Calculated properties

Crystal, Case, Method, Remark, Result
amorphous In-Ga-Zn oxide (In:Ga:Zn = 3:1:2), "O atom (bonded to 1 In and 2 Ga; 2.58 Å from the defect) at interstitial H (charge -1; as a hydroxyl; nearest metals Zn at 2.4 Å, Zn at 2.5 Å, Ga at 2.9 Å, Ga at 3.2 Å and In at 3.3 Å)", HSE06 on r2SCAN geometries, "such values missed their lab check; a learned potential made the glass; it may ionize in a larger cell; metals trap two of the electrons, and in HSE06 such forms are almost never as stable as charge +1; includes a lasting rearrangement of the glass", ¹⁷O quadrupole coupling constant (C_Q) 5.75 MHz
a-InGaZnO (In:Ga:Zn = 2:1:3), "O atom (bonded to 2 In and 2 Zn at 1.91 to 2.19 Å), melt-quench model no. 5, without defects", DFT-r2SCAN, such values missed their lab check; a learned potential made the glass, ¹⁷O quadrupole coupling constant (C_Q) -2.92 MHz; quadrupolar asymmetry parameter η_Q 0.86
amorphous Ga-Zn oxide (Ga:Zn = 1:5), "O atom (bonded to 3 Zn; to 4 Zn without the defect; 2.97 Å from the defect) at an O vacancy holding one H (charge +1; as H on metal; the missing O was bonded to 5 Zn; nearest metals Zn at 1.9 Å, Zn at 2.3 Å, Zn at 2.3 Å, Zn at 2.4 Å and Zn at 2.7 Å)", DFT-r2SCAN, "such values missed their lab check; a learned potential made the glass; the sign means little, as η is near 1", ¹⁷O quadrupole coupling constant (C_Q) 4.04 MHz; quadrupolar asymmetry parameter η_Q 0.98
amorphous In-Ga-Zn oxide (In:Ga:Zn = 2:1:1), "O atom (bonded to 4 In; 2.87 Å from the defect) at an O vacancy holding two H (charge 0; as two H on metals; the missing O was bonded to 1 In, 2 Ga and 1 Zn; nearest metals Ga at 1.7 Å, Zn at 1.8 Å, In at 2.2 Å, Ga at 3.1 Å and In at 3.7 Å)", LAK on r2SCAN geometries, such values missed their lab check; a learned potential made the glass, ¹⁷O quadrupole coupling constant (C_Q) -1.27 MHz
a-InGaZnO (In:Ga:Zn = 1:1:2), "O atom (bonded to 1 Ga and 3 Zn at 1.87 to 2.02 Å), melt-quench model no. 8, without defects", DFT-r2SCAN, such values missed their lab check; a learned potential made the glass, ¹⁷O quadrupole coupling constant (C_Q) -1.76 MHz; quadrupolar asymmetry parameter η_Q 0.83
a-InGaZnO (In:Ga:Zn = 1:4:1), "O atom (bonded to 2 In and 1 Ga at 1.84 to 2.10 Å), melt-quench model no. 3, without defects", HSE06 on r2SCAN geometries, such values missed their lab check; a learned potential made the glass, ¹⁷O quadrupole coupling constant (C_Q) 5.19 MHz
a-InGaZnO (In:Ga:Zn = 1:2:1), "O atom (bonded to 3 Ga; 3.61 Å from the defect) at an O vacancy holding one H (charge +1; as H on metal; the missing O was bonded to 1 In and 2 Zn; nearest metals Zn at 1.9 Å, In at 1.9 Å, Zn at 1.9 Å, Ga at 3.5 Å and Ga at 3.7 Å)", LAK on r2SCAN geometries, such values missed their lab check; a learned potential made the glass; includes a lasting rearrangement of the glass, ¹⁷O quadrupole coupling constant (C_Q) 3.80 MHz
Ga2O3 with an amorphous structure, "O atom (bonded to 3 Ga at 1.81 to 2.05 Å) (the lower in coupling of 2 such), melt-quench model no. 8, without defects", DFT-r2SCAN, such values missed their lab check; a learned potential made the glass, ¹⁷O quadrupole coupling constant (C_Q) 4.92 MHz; quadrupolar asymmetry parameter η_Q 0.79
a-InZnO (In:Zn = 1:2), "O atom (bonded to 4 Zn; to 5 Zn without the defect; 2.88 Å from the defect) at an O vacancy holding one H (charge -1; as H on metal; the missing O was bonded to 4 Zn; nearest metals Zn at 1.7 Å, Zn at 1.8 Å, Zn at 2.3 Å, Zn at 3.2 Å and Zn at 3.4 Å)", DFT-r2SCAN, "such values missed their lab check; a learned potential made the glass; it may ionize in a larger cell; metals trap two of the electrons, and in HSE06 such forms are almost never as stable as charge +1; includes a lasting rearrangement of the glass", ¹⁷O quadrupole coupling constant (C_Q) 5.74 MHz; quadrupolar asymmetry parameter η_Q 0.44
a-InGaZnO (In:Ga:Zn = 3:2:1), "O atom (bonded to 3 In and 1 Zn; 3.31 Å from the defect) at interstitial H (charge -1; as H on metal; nearest metals Zn at 1.6 Å, In at 1.9 Å, In at 2.8 Å, Ga at 3.1 Å and In at 3.4 Å)", HSE06 on r2SCAN geometries, such values missed their lab check; a learned potential made the glass; usually not the lowest form at this charge; includes a lasting rearrangement of the glass, ¹⁷O quadrupole coupling constant (C_Q) 2.35 MHz
a-InGaO (In:Ga = 2:1), "O atom (bonded to 2 In and 1 Ga; to 3 In and 1 Ga without the defect; 3.53 Å from the defect) at interstitial H (charge -1; as a hydroxyl; nearest metals Ga at 2.5 Å, In at 2.6 Å, In at 2.7 Å, Ga at 2.8 Å and In at 3.5 Å)", DFT-r2SCAN, "such values missed their lab check; a learned potential made the glass; it may ionize in a larger cell; metals trap two of the electrons, and in HSE06 such forms are almost never as stable as charge +1", ¹⁷O quadrupole coupling constant (C_Q) 5.58 MHz; quadrupolar asymmetry parameter η_Q 0.57
amorphous In-Ga-Zn oxide (In:Ga:Zn = 4:2:3), "O atom (bonded to 2 In, 1 Ga and 1 Zn; 3.57 Å from the defect) at an O vacancy (charge +2; the missing O was bonded to 1 In, 1 Ga and 1 Zn; nearest metals In at 2.3 Å, Zn at 2.7 Å, Zn at 2.7 Å, Ga at 3.2 Å and Ga at 3.4 Å)", DFT-r2SCAN, such values missed their lab check; a learned potential made the glass; includes a lasting rearrangement of the glass, ¹⁷O quadrupole coupling constant (C_Q) 3.24 MHz; quadrupolar asymmetry parameter η_Q 0.73